crystal; space group; system; functional; remark; result
amorphous In-Ga-Zn-O (In:Ga:Zn = 4:2:3); -; "O atom (bonded to 3 In; 3.87 Å from the defect) at interstitial H (charge -1; as H on metal; nearest metals In at 1.7 Å, In at 2.4 Å, In at 3.1 Å, Zn at 3.3 Å and Zn at 3.6 Å)"; HSE06 on r2SCAN geometries; "such values missed their lab check; a learned potential made the glass; usually not the lowest form at this charge"; C_Q(¹⁷O) 4.66 MHz
(2×1) Si₀.₅Ge₀.₅(100) with one fluorine atom chemisorbed on each atom of the surface dimers; -; "etch step (*Si)SiF3 → *SiF + SiF2(g) (SiF2 leaving; once the site has reacted with 2 F2), at the Si that starts bonded to F at 1.56, F at 1.58, F at 1.59 and Si at 2.34 Å, whose 1.59 Å bond breaks, whose 2.34 Å bond breaks, 1.22 nm² cell"; RPBE//r2SCAN+rVV10; "r2SCAN+rVV10 missed its lab check on desorption; may include the relief of strain in an etched pit; one random arrangement of the alloy"; reaction energy for infinitely separated products 1.26 eV
substitutional nitrogen impurity (N_O) in amorphous InGaZnO₄ prepared by melt quenching at 3 K/ps; -; O position with first-shell Ga at 1.84, 1.86 Å and In at 2.20 Å in the undefected host, E_F at the CB minimum, (1/2)N₂ and (1/2)O₂ as energy references; HISS; "a learned potential made the glass; not checked against measurements, and a related check on crystals missed; one site in one model; includes a lasting rearrangement of the glass"; charged-state formation energy (q = +1) 6.67 eV
CH₂CHCCH adsorbed on the Cu (111) facet; -; -; rev-vdW-DF2; -; "ΔE_ZPE,ads 0.02 eV; q_Bader(ads) -0.64 e; work function shift on adsorption at 1 adsorbate per 0.9 nm² -0.59 eV; largest harmonic frequency of the adsorbed species 3125 cm^-1"
SiCl₃F* → SiCl₂F* + Cl* step on the Si-terminated PtSi(011) slab (axes b < a < c); -; -; harmonic transition-state theory on r2SCAN+rVV10//rev-vdW-DF2; the same calculation in rev-vdW-DF2 missed its lab check on barriers; "log₁₀ of the forward rate constant k_f (s⁻¹) at 200 °C 7.7; log₁₀ of the forward rate constant k_f (s⁻¹) at 300 °C 8.5; log₁₀ of the forward rate constant k_f (s⁻¹) at 400 °C 9.0; log10 of the reverse rate constant in s⁻¹ at 300 °C, per site at unit coverages -5.5; log10 of the reactive sticking coefficient at 300 °C -4.3"
gas-phase reaction [BF3]2 → 2 BF3; -; -; ωB97M(2)//PBE0-D3(BJ); "not checked against measurements; the dimer is a loose pair"; enthalpy of dissociation at 298 K 4.4 kJ/mol
isolated Mg⁰–Os⁰ atom pair; -; lowest-energy state found, separate α and β spatial orbitals; scalar-relativistic r2SCAN; spin-contaminated, so the true ground state's may differ; "number of excess majority-spin electrons at a distance of 0.7 Å 0.00; number of excess majority-spin electrons at a distance of 0.8 Å 0.00; number of excess majority-spin electrons at a distance of 0.9 Å 0.00"
ferroelectric orthorhombic zirconium dioxide; -; Y on the Zr site (Y(Zr)); HSE06; "the host's gap may be too narrow; not checked against measurements"; "(1−/1+) charge transition level above the VBM 0.85 eV; (1−/1+) charge transition level below the CBM 4.68 eV"
As_Si substitutional defect at the coincidence-site-lattice interface of Si-terminated CoSi₂(111) and Ti(0001); -; one impurity atom per 0.86 nm², near-coincidence match of 7:12 surface cells, in-plane rotation 10.9°, misfit accommodated by straining the titanium -2.2% and -2.2%; PBEsol; "the same calculation in r2SCAN missed its lab check; an idealized interface, with no sites tried inside the Ti; the partner has distorted; the fracture surfaces are metastable; the interface was relaxed in a higher electronic state; the conductor would break within itself first"; change in Griffith work of interfacial separation per solute atom (Rice-Wang, negative if embrittling), solute on the CoSi₂ fracture surface -0.66 eV
interstitial Al in amorphous MoN; -; optimized from starting points in the largest free-volume pockets, avg. over sites; PBEsol on r2SCAN geometries; "the same calculation in r2SCAN missed its lab check; a learned potential made the glass; other atoms move most in some hops; single hops understate the barrier to diffusion"; "E_m of the easiest single hop 1.67 eV; E_sol at the saddle point of the easiest hop, referenced to bulk Al 0.37 eV"
O₂ as a molecular interstitial in an amorphous oxide with cation composition In:Ga = 1:2; -; -; DD-PBE0; "a learned potential made the glass; not checked against measurements, and a related check on crystals missed"; "standard deviation of the (0/-2) charge transition level across sites adjacent to voids 0.21 eV; standard deviation of the (0/-1) charge transition level across sites adjacent to voids 0.35 eV; standard deviation of the (-1/-2) charge transition level across sites adjacent to voids 0.18 eV"
SiO2 on the polar faces of Al0.25Ga0.75N; -; "Ga atom (bonded to 1 O at 1.83 Å and 3 N at 1.99 to 2.01 Å; 0.5 Å into the Al0.25Ga0.75N from the interface at the metal face (0001) of Al0.25Ga0.75N) in a stack"; PBEsol ΔSCF on HSE06 geometries; "atoms' shifts narrowly missed their lab check; one small model of the interface"; "ΔBE(Ga 2p) vs. the Al₀.₂₅Ga₀.₇₅N interior mean 0.21 eV; initial-state shift ΔE_B of the Ga 2p level relative to its mean in the interior of the Al₀.₂₅Ga₀.₇₅N -0.16 eV; final-state contribution to the Ga 2p core-level shift relative to the mean line inside the Al₀.₂₅Ga₀.₇₅N 0.37 eV"
nitrogen substituting for oxygen in amorphous indium gallium zinc oxide (In:Ga:Zn = 3:1:2); -; -; HSE06; "a learned potential made the glass; not checked against measurements, and a related check on crystals missed; a single hole may be bound too weakly"; standard deviation over sites of the effective correlation energy U 0.92 eV
GaN; P63mc; wurtzite structure, in tension along [10-11], other stresses relaxed; r2SCAN; -; "lateral strain in the [-12-10] direction at 1% elongation -0.2 %; lateral strain in the [-12-10] direction at 2.5% elongation -0.5 %; lateral strain in the [-12-10] direction at 5% elongation -0.9 %; lateral strain in the [-12-10] direction at 7.5% elongation -1.3 %; lateral strain in the [-12-10] direction at 10% elongation -1.5 %; lateral strain in the [-12-10] direction at 12.5% elongation -1.6 %"
the reaction 4/9 CoAl(s) + AlH(CH3)2(g) → 2/9 Co2Al5(s) + 1/12 Al4C3(s) + 7/4 CH4(g); -; -; RPBE//rev-vdW-DF2; this method missed its lab check, putting depositions too far uphill; "reaction energy (electronic) -1.72 eV; ΔG_rxn (200 °C, each gas at 1 bar) -1.72 eV; ΔG_rxn (300 °C, each gas at 1 bar) -1.74 eV; ΔG_rxn (400 °C, each gas at 1 bar) -1.76 eV"
cadmium telluride (CdTe); F-43m; (111) face, stepped cleavage, slab 18.9 Å thick, in-plane lattice vectors of 9.27 and 9.27 Å at 60° to each other, cadmium atom 1.87 Å deeper than the top atom of one face; r2SCAN; may depend on the slab's thickness; "net Bader charge 0.66 e; d_min(Cd-Te) 2.879 Å"